First-principles data

We ran r2SCAN+rVV10 on Cs2PbPoSe in P21/m and found that its band centre from the valence band top (filled shells, Po 6p) is -1.06 eV, its electrons per atom (filled shells, Se 4p) is 5.0 and its band centre from the valence band top (filled shells, Se 4p) is -1.22 eV.
When InZnCl3 in P1, #1 is calculated with r2SCAN+rVV10, the band centre from the valence band top (filled shells, Cl 3p) is -2.63 eV.
When Sb16Se21S3 in P-1, #2 is calculated with r2SCAN+rVV10, the band centre from the valence band top (filled shells, S 3p) is -2.78 eV.
When InCs3Sb2 in Ibam, #72 is calculated with r2SCAN+rVV10, the band centre from the valence band top (filled shells, Sb 5s) is -8.02 eV, the electrons per atom (filled shells, Sb 5p) is 4.2 and the band centre from the valence band top (filled shells, Sb 5p) is -1.03 eV.